DFT results

Q: What does hybrid DFT (HSE06) give for the Pt-Na pair (Pt(Si)–Na(i)) in diamond cubic silicon (defect charge 0, electron spin 1/2, point symmetry ~C1) (remark: the ground state is unsure)?
A: The total sodium spin population is 0.01 electrons, the total platinum spin population is 0.21 electrons and the total silicon spin population is 0.78 electrons.